Computed values

Q: What does ωB97M-V//ωB97X-D3(BJ) give for the gas-phase protolysis BBr3 + CH3CH(CH3)OH → BBr2OCH(CH3)2 + HBr?
A: The H(products) − H(reactants) at 298 K is -87.2 kJ mol⁻¹, the ΔG of reaction at 100 °C and 1 bar is -79.1 kJ mol⁻¹, the ΔG of reaction at 200 °C and 1 bar is -76.3 kJ mol⁻¹, the ΔG of reaction at 300 °C and 1 bar is -73.5 kJ mol⁻¹ and the ΔG of reaction at 400 °C and 1 bar is -70.6 kJ mol⁻¹.

Q: What does PBE0-D3(BJ)//ωB97X-D3(BJ) give for the gas-phase protolysis Ni(EtCp)2 + CH3OH → Ni(CH3O)(EtCp) + EtCpH (EtCpH: 1-ethylcyclopentadiene) (remark: the same calculation in ωB97M-V missed its lab check on transition metals' reaction enthalpies)?
A: The H(products) − H(reactants) at 298 K is 93.3 kJ mol⁻¹.

Task: estimate the PBE0-D3(BJ)//ωB97X-D3(BJ) result for the gas-phase insertion Ga(CH3)3 + SiHCl → Ga(SiHClCH3)(CH3)2.
Answer: H(products) − H(reactants) at 298 K -230.1 kJ mol⁻¹

Q: What does CCSD(T)//ωB97X-D3(BJ) give for WH3(O)F + BH3 → WH4(O) + BH2F (gas-phase ligand exchange) (remark: not checked against measurements)?
A: The H(products) − H(reactants) at 298 K is 49.3 kJ mol⁻¹.

Task: estimate the CCSD(T)//ωB97X-D3(BJ) result for the gas-phase ligand exchange AlH(CH3)Cl + AlH3 → AlH2Cl + AlH2(CH3) (remark: not checked against measurements).
Answer: H(products) − H(reactants) at 298 K 4.8 kJ mol⁻¹

Task: estimate the ωB97M-V//ωB97X-D3(BJ) result for the gas-phase oxidative addition MoHCp(CO)2 + Si2H6 → MoH(SiH3)2Cp(CO)2 (remark: this method missed its lab check on transition metals' reaction enthalpies).
Answer: H(products) − H(reactants) at 298 K -170.5 kJ mol⁻¹, ΔG of reaction at 100 °C and 1 bar -104.4 kJ mol⁻¹, ΔG of reaction at 200 °C and 1 bar -86.3 kJ mol⁻¹, ΔG of reaction at 300 °C and 1 bar -68.4 kJ mol⁻¹ and ΔG of reaction at 400 °C and 1 bar -50.5 kJ mol⁻¹

Task: estimate the PBE0-D3(BJ)//ωB97X-D3(BJ) result for the gas-phase silylation reaction YCl3 + Si2Cl6 → Y(SiCl3)Cl2 + SiCl4 (remark: not checked against measurements; a species has a lower isomer; an atom bridges the metal and another atom in the product).
Answer: H(products) − H(reactants) at 298 K 62.0 kJ mol⁻¹

Task: estimate the PBE0-D3(BJ)//ωB97X-D3(BJ) result for the gas-phase formation of ZrI4 and HCl from ZrClI3 and HI by protonolysis (remark: the same calculation in ωB97M-V missed its lab check on transition metals' reaction enthalpies).
Answer: H(products) − H(reactants) at 298 K 8.8 kJ mol⁻¹

Q: What does PBE0-D3(BJ)//ωB97X-D3(BJ) give for HfI4 + Al(C2H5)3 → Hf(C2H5)I3 + Al(C2H5)2I (gas-phase ligand exchange) (remark: not checked against measurements)?
A: The H(products) − H(reactants) at 298 K is 4.9 kJ mol⁻¹.

Task: estimate the PW6B95-D3(BJ)//ωB97X-D3(BJ) result for the gas-phase protolysis Sc(Me-amd)Cp2 + N2H4 → Sc(NH2NH)Cp2 + HMe-amd (HMe-amd: N,N'-dimethylacetamidine, Me-amd: N,N'-dimethylacetamidinate) (remark: the same calculation in ωB97M-V missed its lab check on transition metals' reaction enthalpies).
Answer: H(products) − H(reactants) at 298 K 64.6 kJ mol⁻¹

Task: estimate the r2SCAN-D4//ωB97X-D3(BJ) result for vapor-phase GeH2 insertion into a bond of Ga(CH3)3 producing Ga(GeH2CH3)(CH3)2.
Answer: H(products) − H(reactants) at 298 K -202.0 kJ mol⁻¹

Q: What does ωB97M-V//ωB97X-D3(BJ) give for MoOCl4 + Ga(CH3)3 → MoO(CH3)Cl3 + Ga(CH3)2Cl (gas-phase ligand exchange) (remark: not checked against measurements)?
A: The H(products) − H(reactants) at 298 K is -71.2 kJ mol⁻¹, the ΔG of reaction at 100 °C and 1 bar is -75.3 kJ mol⁻¹, the ΔG of reaction at 200 °C and 1 bar is -76.7 kJ mol⁻¹, the ΔG of reaction at 300 °C and 1 bar is -78.2 kJ mol⁻¹ and the ΔG of reaction at 400 °C and 1 bar is -79.8 kJ mol⁻¹.

Q: What does PBE0-D3(BJ)//ωB97X-D3(BJ) give for the gas-phase protolysis MoO2(acac)2 + HN(CH3)2 → MoO2(N(CH3)2)(acac) + Hacac (Hacac: acetylacetone (enol), acac: acetylacetonate) (remark: the same calculation in ωB97M-V missed its lab check on transition metals' reaction enthalpies)?
A: The H(products) − H(reactants) at 298 K is 33.5 kJ mol⁻¹.

Q: What does PBE0-D3(BJ)//ωB97X-D3(BJ) give for MoO(CH3)Cl3 + Al(CH3)3 → MoO(CH3)2Cl2 + Al(CH3)2Cl (gas-phase ligand exchange) (remark: not checked against measurements)?
A: The H(products) − H(reactants) at 298 K is -69.3 kJ mol⁻¹.

Task: estimate the ωB97M-V//ωB97X-D3(BJ) result for the gas-phase protolysis Ru(dmpd)2 + CH3OH → Ru(CH3O)(dmpd) + Hdmpd (Hdmpd: 2,4-dimethyl-1,3-pentadiene, dmpd: 2,4-dimethylpentadienyl) (remark: this method missed its lab check on transition metals' reaction enthalpies).
Answer: H(products) − H(reactants) at 298 K 141.6 kJ mol⁻¹, ΔG of reaction at 100 °C and 1 bar 113.6 kJ mol⁻¹, ΔG of reaction at 200 °C and 1 bar 107.2 kJ mol⁻¹, ΔG of reaction at 300 °C and 1 bar 101.0 kJ mol⁻¹ and ΔG of reaction at 400 °C and 1 bar 95.1 kJ mol⁻¹

Q: What does PBE0-D3(BJ)//ωB97X-D3(BJ) give for the protolytic ligand substitution of IrCl(CO)3(g) with CH3CH(CH3)OH(g) that produces Ir(CH3CH(CH3)O)(CO)3(g) and releases HCl(g) (remark: the same calculation in ωB97M-V missed its lab check on transition metals' reaction enthalpies)?
A: The H(products) − H(reactants) at 298 K is 88.7 kJ mol⁻¹.